{"compound": "GaTa₂", "space_group": "I4/mmm, No. 139", "system": "cell parameters taken from Ta₂Cd", "method": "LAK", "near-Fermi-level density of states (DOS, window half-width ≈ 0.2 eV) [states/eV per atom]": 0.854, "average Fermi velocity [10⁵ m/s]": 3.751}
{"compound": "LiPd₂Sc", "space_group": "Fm3̄m, No. 225", "system": "cell parameters taken from ScPd₂Pb", "method": "HSE06", "near-Fermi-level density of states (DOS, window half-width ≈ 0.2 eV) [states/eV per atom]": 0.386, "average Fermi velocity [10⁵ m/s]": 7.393}
{"compound": "BCdLiN₂", "space_group": "I4̄m2, No. 119", "system": "cell parameters taken from LiMgBN₂", "method": "r2SCAN+rVV10", "orientationally averaged effective hole mass (harmonic average) [m_0]": 0.831}
{"compound": "BaO₄Sr₃", "space_group": "Pm3̄m, No. 221", "method": "LDA", "atomic volume [Å3/atom]": 17}